DFT results

Crystal	Space group	Case	Method	Result
WB6C6N6	R-3, #148	-	r2SCAN meta-GGA	density ρ 3.82 g cm⁻³; ΔE vs. competing phases 372 meV atom⁻¹; E_coh per atom 6.81 eV atom⁻¹; density of states at the Fermi energy 0.11 per eV per atom
La2Bi12O14(TeO3)4TeSe2	Fmm2, #42	(100) slab	r²SCAN+rVV10	ionization potential (IP) 4.00 eV
ZnAl2Si4P2S	R3m, #160	temperature: 300, grain: 20	r2SCAN meta-GGA	maximum directional lattice thermal conductivity at 300 K from the Boltzmann transport equation with r2SCAN 26.69 W/mK; isotropic average of the lattice thermal conductivity tensor at 300 K without isotopic disorder (phonon Boltzmann equation, r2SCAN meta-GGA) 21.66 W/mK; τ_4ph⁻¹/τ_tot⁻¹ for heat-carrying modes (r2SCAN-BTE, T = 300 K) 8.3 %; phonon mean free path at 50% cumulative lattice thermal conductivity at 300 K (BTE, r2SCAN) 57.7 nm; a-axis lattice thermal conductivity at 300 K (r2SCAN, phonon BTE) 26.69 W/mK; phonon thermal conductivity along b at 300 K from r²SCAN Boltzmann transport calculations 26.69 W/mK
GaAlS2	R3m, #160	-	DD-RSH-CAM with spin-orbit coupling	calculated DD-RSH-CAM minimum direct gap minus fundamental gap 1.26 eV